PBEsol predicts that PbGeAl$_2$F$_{10}$ (C2) (using the PbGeGa$_2$F$_{10}$ cell parameters) has an electron band mass of 0.80 mₑ. rev-vdW-DF2 gives TiMo2S8 (P-3m1) (on the lattice of ZrMo2S8) (remark: doubtful: the gap is so narrow that the bands may be inverted) an electron band mass of 3.38 mₑ. mBJ gives Ba$_4$Ga$_6$O$_{12}$S (I$\bar{4}$3m) an electron band mass of 0.54 mₑ. optB88-vdW predicts that Ca$_2$SiS$_4$ (P2$_1$/m) has an electron band mass of 0.60 mₑ. PBEsol gives wurtzite GaP (P63mc) (+1.12% shear strain between [1-100] and [11-20]) (remark: doubtful) an electron band mass of 0.18 mₑ. In experiments on unstrained GaP (F-43m), the electron mass is 0.35 m_e (298 K). rev-vdW-DF2 gives PbGe2Cl6 (C2/m) (-3% uniaxial strain along [100]) an electron band mass of 0.51 mₑ. PBEsol gives ScSeTe (P$\bar{1}$) (remark: doubtful: the gap is so narrow that the bands may be inverted) an electron band mass of 0.45 mₑ. PBEsol predicts that CdHgZn$_2$S$_4$ (P1) has an electron band mass of 0.11 mₑ. PBEsol predicts that BaPbHgO$_2$Cl$_2$ (Cm) has an electron band mass of 0.80 mₑ. rVV10 predicts that C2HgN2Se2 (P21/c) has an electron band mass of 0.98 mₑ. r2SCAN gives Mg2Zn3Se3Te2 (R3m) (at 1 GPa) an electron band mass of 0.15 mₑ. LDA predicts that β-oxygen (O) (ε$_{biax}$ = -2% in the (0001) plane) has an electron band mass of 2.43 mₑ. r2SCAN predicts that Zn$_2$Sn$_2$SiO$_8$ (C2/m) has an electron band mass of 0.30 mₑ. r2SCAN gives Li8SnGeO8 (Amm2) an electron band mass of 0.61 mₑ. r2SCAN+rVV10 predicts that Pb$_2$Zn$_2$SeTe$_3$ (P3m1) has an electron band mass of 0.41 mₑ. HSE06 predicts that K$_2$CdSnI$_6$ (R3) has an electron band mass of 0.35 mₑ. PBEsol predicts that Fr$_2$NiF$_6$ (Fm$\bar{3}$m) (ε$_{biax}$ = +1.5% in the (001) plane) (remark: doubtful) has an electron band mass of 5.35 mₑ. HSE06+D3 gives C8H16N2O8S2 (P-1) (-1% uniaxial strain along [001]) (remark: doubtful) an electron band mass of 3.73 mₑ. TM gives BiAs5Se6Te3 (P3m1) an electron band mass of 0.11 mₑ. HSE06+D3(BJ) predicts that alpha-Bi$_2$SeO$_5$ (shear strain of +3.6% between the [001] and [100] directions) (remark: doubtful) has an electron band mass of 0.66 mₑ. HSE06 predicts that BaMg$_2$Si$_2$O$_7$ (C2/c) (under uniaxial strain of -1% in the [100] direction) has an electron band mass of 0.42 mₑ. r2SCAN+D4 predicts that C$_{18}$H$_{10}$Cl$_2$O$_2$Se$_2$ (P2$_1$/c) has an electron band mass of 2.15 mₑ. r2SCAN predicts that Sr2CdSeO6 (Fm-3m) has an electron band mass of 0.24 mₑ. r2SCAN predicts that YVO$_4$ (I4$_1$/amd) (+2% equibiaxial strain in (100), other strain components zero) has an electron band mass of 1.22 mₑ.